Task: estimate the rev-vdW-DF2 result for Bi substituting for Y in YB4 [P4/mbm] (1 in 8) (remark: doubtful: it includes the strain energy of another functional's geometry).
Answer: substitutional energy 5.48 eV

Q: What does r2SCAN-L give for a substitutional Bi impurity at the Si site in orthorhombic barium orthosilicate [Pnma] (1-in-4 replacement) (remark: doubtful: it includes the strain energy of another functional's geometry)?
A: The substitutional energy is 8.00 eV.

Q: What does vdW-DF-cx give for Se substituting for Te in Mg2Cd2S3Te [P3m1] (1 in 4) (remark: doubtful: it includes the strain energy of another functional's geometry)?
A: The substitutional energy is -0.74 eV.

Task: estimate the r2SCAN+D3(BJ)-ATM+SOC result for Ce on a lattice site in W (tungsten) (1-in-32 replacement).
Answer: substitutional energy 2.97 eV

Q: What does rev-vdW-DF2 give for a substitutional H impurity at the O site in cubic antiperovskite Ca3GeO (1-in-7 replacement) (remark: doubtful: it includes the strain energy of another functional's geometry)?
A: The substitutional energy is 6.52 eV.

Q: What does DFT-r2SCAN give for a substitutional Zn impurity at the Cd site in cubic Mg3CdSe4 [P-43m] (1-in-8 replacement)?
A: The substitutional energy is -0.07 eV.

Task: estimate the DFT-PBEsol result for a substitutional Ga impurity at the Ti site in monoclinic Ba2TiO4 (barium orthotitanate) [P21/c] (1-in-4 replacement).
Answer: substitutional energy 6.04 eV

Task: estimate the DFT-PBEsol result for a substitutional Al impurity at the Ga site in cubic Zr6AuGa [Pm-3] (1-in-4 replacement).
Answer: substitutional energy 0.29 eV

Task: estimate the r2SCAN+SOC result for a substitutional Se impurity at the Te site in cubic Ag3VTe4 [P-43m] (1-in-16 replacement) (remark: doubtful: it includes the strain energy of another functional's geometry).
Answer: substitutional energy -0.40 eV

Q: What does DFT (LDA) give for a substitutional Sn impurity at the Ga site (next to 3 As and 1 P) in tetragonal Ga8PAs7 [I-42m] (1-in-16 replacement) (remark: doubtful: it includes the strain energy of another functional's geometry)?
A: The substitutional energy is 1.28 eV.

Q: What does optB88-vdW give for a substitutional W impurity at the Cr site in tetragonal V4CrMn3 [P4/mmm] (1-in-4 replacement) (remark: doubtful: it includes the strain energy of another functional's geometry)?
A: The substitutional energy is 0.54 eV.

Q: What does DFT-PBEsol give for a substitutional Cd impurity at the Ga site in rhombohedral NiGaF6 [R-3] (1-in-4 replacement) (remark: doubtful)?
A: The substitutional energy is 2.90 eV.

Q: What does r2SCAN+D4 give for a substitutional Br impurity at the S site in orthorhombic Mg4STe3 [Pmn21] (1-in-4 replacement)?
A: The substitutional energy is 2.54 eV.

Task: estimate the MACE-MPA-0 (machine-learned potential) result for a substitutional Sb impurity at the Nb site (next to 2 C and 4 N) in tetragonal TiNb3C2N2 [I4/mmm] (1-in-12 replacement).
Answer: substitutional energy 5.02 eV

Q: What does MACE-MPA-0 (machine-learned potential) give for Co substituting for Ni in NiAl7 [Fm-3m] (1 in 4)?
A: The substitutional energy is 0.15 eV.

Q: What does DFT-PBEsol give for Au substituting for Ag in Ni4AgIn [F-43m] (1 in 4) (remark: not the ground state; doubtful)?
A: The substitutional energy is -0.18 eV.